According to r²SCAN, an O atom (bonded to 2 Ga and 1 Zn; 3.42 Å from the defect) at interstitial H (charge +1; as a hydroxyl; nearest metals Ga at 2.3 Å, Zn at 2.6 Å, Zn at 2.6 Å, Ga at 3.0 Å and Zn at 3.3 Å) in amorphous Ga-Zn oxide (Ga:Zn = 2:1) (remark: not checked against measurements; a learned potential made the glass; without the cell's charged background, about 0.2 eV higher per unit of positive charge; with the core hole its sign may differ) has an O 1s XPS binding energy shift (initial-state approximation) referenced to the mean of all O sites in the defect-free film of 0.12 eV and a defect-induced initial-state shift in the O 1s binding energy of the same atom of 0.01 eV. At the r²SCAN level, an O atom (bonded to 1 In and 3 Zn; 3.83 Å from the defect) at interstitial H (charge -1; as H on metal; nearest metals Zn at 1.6 Å, Zn at 1.7 Å, Zn at 2.8 Å, Zn at 3.1 Å and Zn at 3.2 Å) in amorphous In-Zn-O with In:Zn = 1:3 (remark: not checked against measurements; a learned potential made the glass; usually not the lowest form at this charge; includes a lasting rearrangement of the glass; without the cell's charged background, about 0.2 eV higher per unit of positive charge; with the core hole its sign may differ) shows an O 1s XPS binding energy shift (initial-state approximation) referenced to the mean of all O sites in the defect-free film of 0.52 eV and a defect-induced initial-state shift in the O 1s binding energy of the same atom of 0.10 eV. According to r²SCAN, an O atom (bonded to 2 Ga and 1 Zn; 2.81 Å from the defect) at an O vacancy with one H 3.1 Å away (charge -1; as H on metal; the missing O was bonded to 3 Ga; the metals nearest to the vacant site are Ga at 1.6 Å, Ga at 2.3 Å, Ga at 2.6 Å, Ga at 3.0 Å and Zn at 3.2 Å) in a-InGaZnO (In:Ga:Zn = 1:4:1) (remark: not checked against measurements; a learned potential made the glass; it may ionize in a larger cell; metals trap two of the electrons, and in HSE06 such forms are almost never as stable as charge +1; includes a lasting rearrangement of the glass; without the cell's charged background, about 0.2 eV higher per unit of positive charge; with the core hole its sign may differ) has an O 1s XPS binding energy shift (initial-state approximation) referenced to the mean of all O sites in the defect-free film of 0.43 eV and a defect-induced initial-state shift in the O 1s binding energy of the same atom of 0.18 eV. At the r²SCAN level, an O atom (bonded to 1 In and 2 Ga; 2.62 Å from the defect) at an O vacancy with one H 2.9 Å away (charge -1; as H on metal; the missing O was bonded to 1 In, 1 Ga and 2 Zn; the metals nearest to the vacant site are Ga at 1.7 Å, In at 1.9 Å, Zn at 2.2 Å, Zn at 2.3 Å and In at 3.6 Å) in a-InGaZnO (In:Ga:Zn = 3:2:1) (remark: not checked against measurements; a learned potential made the glass; it may ionize in a larger cell; metals trap two of the electrons, and in HSE06 such forms are almost never as stable as charge +1; without the cell's charged background, about 0.2 eV higher per unit of positive charge; with the core hole its sign may differ) shows an O 1s XPS binding energy shift (initial-state approximation) referenced to the mean of all O sites in the defect-free film of 0.23 eV and a defect-induced initial-state shift in the O 1s binding energy of the same atom of 0.17 eV. According to r²SCAN, an O atom (bonded to 1 In, 1 Ga and 2 Zn; 3.11 Å from the defect) at an O vacancy (charge +2; the missing O was bonded to 1 In, 1 Ga and 1 Zn; nearest metals In at 2.1 Å, Ga at 2.4 Å, Zn at 2.7 Å, Ga at 3.6 Å and Ga at 3.7 Å) in a-InGaZnO₄ (cooling rate 3 K/ps) (remark: not checked against measurements; a learned potential made the glass; includes a lasting rearrangement of the glass; without the cell's charged background, about 0.2 eV higher per unit of positive charge; with the core hole its sign may differ) has an O 1s XPS binding energy shift (initial-state approximation) referenced to the mean of all O sites in the defect-free film of 0.47 eV and a defect-induced initial-state shift in the O 1s binding energy of the same atom of 0.00 eV. According to r²SCAN, an O atom (bonded to 1 In and 3 Zn; 3.04 Å from the defect) at an O vacancy holding one H (charge -1; as H on metal; the missing O was bonded to 1 In and 3 Zn; nearest metals Zn at 2.2 Å, Zn at 2.2 Å, Zn at 2.2 Å, In at 2.3 Å and Zn at 2.7 Å) in amorphous In-Zn-O with In:Zn = 1:1 (remark: not checked against measurements; a learned potential made the glass; it may ionize in a larger cell; metals trap two of the electrons, and in HSE06 such forms are almost never as stable as charge +1; without the cell's charged background, about 0.2 eV higher per unit of positive charge; with the core hole its sign may differ) has an O 1s XPS binding energy shift (initial-state approximation) referenced to the mean of all O sites in the defect-free film of 0.14 eV and a defect-induced initial-state shift in the O 1s binding energy of the same atom of 0.32 eV. According to r²SCAN, an O atom (bonded to 2 Ga and 1 Zn; 3.68 Å from the defect) at an O vacancy holding two H (charge +2; as one H on metal and a hydroxyl; the missing O was bonded to 1 In, 1 Ga and 1 Zn; nearest metals Zn at 1.9 Å, Ga at 2.1 Å, In at 2.9 Å, Ga at 3.3 Å and Ga at 3.3 Å) in a-InGaZnO (In:Ga:Zn = 1:2:1) (remark: not checked against measurements; a learned potential made the glass; without the cell's charged background, about 0.2 eV higher per unit of positive charge; with the core hole its sign may differ) has an O 1s XPS binding energy shift (initial-state approximation) referenced to the mean of all O sites in the defect-free film of 0.04 eV and a defect-induced initial-state shift in the O 1s binding energy of the same atom of 0.36 eV. At the r²SCAN level, an O atom (neighbours Ga at 1.81 Å (which has 4 O), Zn at 1.87 Å (4 O), Zn at 2.07 Å (5 O); 2.63 Å from the defect) at an O vacancy (charge +2; the missing O was bonded to 2 Ga and 2 Zn; nearest metals Ga at 2.2 Å, Zn at 2.4 Å, Zn at 2.5 Å, Ga at 2.6 Å and Ga at 3.2 Å) in amorphous Ga-Zn-O with Ga:Zn = 1:1 (remark: not checked against measurements; a learned potential made the glass; without the cell's charged background, about 0.2 eV higher per unit of positive charge; with the core hole its sign may differ) shows an O 1s XPS binding energy shift (initial-state approximation) referenced to the mean of all O sites in the defect-free film of -0.30 eV and a defect-induced initial-state shift in the O 1s binding energy of the same atom of 0.74 eV. At the r²SCAN level, an O atom (bonded to 3 Ga; 3.72 Å from the defect) at interstitial H (charge -1; as a hydroxyl; nearest metals Ga at 2.4 Å, Ga at 2.5 Å, Ga at 2.5 Å, Ga at 2.6 Å and Zn at 2.6 Å) in amorphous Ga-Zn-O with Ga:Zn = 5:1 (remark: not checked against measurements; a learned potential made the glass; metals trap two of the electrons; includes a lasting rearrangement of the glass; without the cell's charged background, about 0.2 eV higher per unit of positive charge; with the core hole its sign may differ) shows an O 1s XPS binding energy shift (initial-state approximation) referenced to the mean of all O sites in the defect-free film of 0.22 eV and a defect-induced initial-state shift in the O 1s binding energy of the same atom of 0.10 eV. According to r²SCAN, an O atom (bonded to 3 In; 3.82 Å from the defect) at an O vacancy with one H 4.2 Å away (charge -1; as H on metal; the missing O was bonded to 2 In and 2 Zn; the metals nearest to the vacant site are In at 1.6 Å, Zn at 2.0 Å, Zn at 2.5 Å, In at 3.1 Å and Zn at 3.3 Å) in amorphous In-Zn-O with In:Zn = 1:2 (remark: not checked against measurements; a learned potential made the glass; it may ionize in a larger cell; metals trap two of the electrons, and in HSE06 such forms are almost never as stable as charge +1; without the cell's charged background, about 0.2 eV higher per unit of positive charge; with the core hole its sign may differ) has an O 1s XPS binding energy shift (initial-state approximation) referenced to the mean of all O sites in the defect-free film of -0.33 eV and a defect-induced initial-state shift in the O 1s binding energy of the same atom of 0.15 eV. According to r²SCAN, an O atom (bonded to 3 In and 1 Ga; 3.33 Å from the defect) at interstitial H (charge -1; as H on metal; nearest metals Ga at 1.7 Å, In at 1.9 Å, Ga at 3.0 Å, In at 3.2 Å and In at 3.4 Å) in amorphous In-Ga-O with In:Ga = 2:1 (remark: not checked against measurements; a learned potential made the glass; the structure isn't a minimum in HSE06; usually not the lowest form at this charge; without the cell's charged background, about 0.2 eV higher per unit of positive charge; with the core hole its sign may differ) has an O 1s XPS binding energy shift (initial-state approximation) referenced to the mean of all O sites in the defect-free film of 0.10 eV and a defect-induced initial-state shift in the O 1s binding energy of the same atom of -0.22 eV. According to r²SCAN, an O atom (bonded to 3 In; 2.28 Å from the defect) at an O vacancy holding two H (charge 0; as two H on metals; the missing O was bonded to 2 In and 2 Ga; nearest metals Ga at 1.8 Å, In at 2.3 Å, Ga at 2.5 Å, In at 2.6 Å and Ga at 3.5 Å) in amorphous In-Ga-O with In:Ga = 3:1 (remark: not checked against measurements; a learned potential made the glass; with the core hole its sign may differ) has an O 1s XPS binding energy shift (initial-state approximation) referenced to the mean of all O sites in the defect-free film of -0.08 eV and a defect-induced initial-state shift in the O 1s binding energy of the same atom of -0.14 eV. At the r²SCAN level, an O atom (bonded to 1 Ga and 3 Zn; 3.64 Å from the defect) at an O vacancy (charge 0; the missing O was bonded to 1 Ga and 3 Zn; nearest metals Zn at 1.4 Å, Zn at 1.8 Å, Zn at 1.8 Å, Ga at 3.2 Å and Zn at 3.2 Å) in amorphous Ga-Zn oxide (Ga:Zn = 1:2) (remark: not checked against measurements; a learned potential made the glass; includes a lasting rearrangement of the glass; with the core hole its sign may differ) shows an O 1s XPS binding energy shift (initial-state approximation) referenced to the mean of all O sites in the defect-free film of 0.36 eV and a defect-induced initial-state shift in the O 1s binding energy of the same atom of 0.08 eV.